Q: What does r2SCAN on r2SCAN+rVV10 geometries give for a t-HfO$_{2}$ (101) slab in vacuum (P42/nmc, 5 cation layers) (indexed with a = 3.6 Å, b = 3.6 Å, c = 5.2 Å, 2 × (O → 2 F) per 45 Å² surface cell on each side) (remark: not checked against measurements; the bare film is only metastable; it may have no barrier to the lower form; only metastable)?
A: The reaction energy relative to the bare film per O replaced by 2 F, consuming HF and releasing H$_{2}$O (negative if favorable) is -2.275 eV.